{"formula": "c-elemental silicon", "case": "substitutional Fe atom, overall spin moment 4 μB when the defect charge is 0, 5 μB when it is -1", "xc": "HSE06 + one-dimensional multiphonon theory", "remark": "the spin is unsure; the carrier changes its orbital on the way; from an extrapolated curve; other routes probably dominate; such values missed their lab check badly, and real capture can be far faster", "direct nonradiative multiphonon hole capture cross section at room temperature, initial charge state -1 [cm²]": 8.7e-17, "direct nonradiative multiphonon hole capture cross section at T = 150 K, initial charge state -1 [cm²]": 3.9e-18, "direct nonradiative multiphonon hole capture cross section at T = 450 K, initial charge state -1 [cm²]": 5.5e-16, "hole capture coefficient Cp at room temperature by direct multiphonon capture, initial charge state -1 [cm³/s]": 1.4e-09, "Ea of the hole-capture cross-section σp(T) around 300 K (initial charge state q = -1) [eV]": 0.12}
{"formula": "monoclinic indium gallium zinc oxide", "sg": "P2/m", "case": "gallium–oxygen divacancy, cation-ordered structure, O site coordinated by 2 Ga + 2 Zn (mean distance 1.99 Å), total magnetic moment 2 μB for q = +1 and 1 μB for q = 0", "xc": "HSE06 + one-dimensional multiphonon theory", "remark": "one charge is never the lowest (negative U); the carrier changes its orbital on the way; near or past the s-wave limit, so it only shows fast capture; such values missed their lab check badly, and real capture can be far faster", "direct nonradiative multiphonon hole capture cross section at room temperature, initial charge state 0 [cm²]": 2.5e-14, "direct nonradiative multiphonon hole capture cross section at T = 150 K, initial charge state 0 [cm²]": 3.9e-14, "direct nonradiative multiphonon hole capture cross section at T = 450 K, initial charge state 0 [cm²]": 1.8e-14, "hole capture coefficient Cp at room temperature by direct multiphonon capture, initial charge state 0 [cm³/s]": 2e-07, "Ea of the hole-capture cross-section σp(T) around 300 K (initial charge state q = 0) [eV]": -0.02}